DFT results

r2SCAN on HSE06 geometries predicts that the O_N–B_Si center in beta-silicon nitride (charge -1, spin 1/2, on the N site with 3 Si at a mean 1.74 Å, about C1 symmetry, nucleus: Si with 4 N at 1.72 to 1.76 Å, 3.1 Å from the atom with the most spin) (remark: this charge is never the stable one; the isotropic part lacks core polarization) has an isotropic ²⁹Si hyperfine coupling a of -93.8 MHz and an axial ²⁹Si hyperfine coupling b (A∥ = a + 2b) of -4.07 MHz.